DFT results

bilayer of H-MoSTe (S-Mo-Te from the bottom) sliding from AbA BcB to AbA CaC stacking, stacking written from the bottom layer up, anion sites capitalized by rev-vdW-DF2 (remark: not checked against measurements; rough, as the gap is nearly or fully closed) → change in the potential step ΔV = V(vacuum above) − V(vacuum below) 36.3 mV, switchable vertical polarization in 2D (half the absolute difference in areal dipole density between the two states) 0.161 pC/m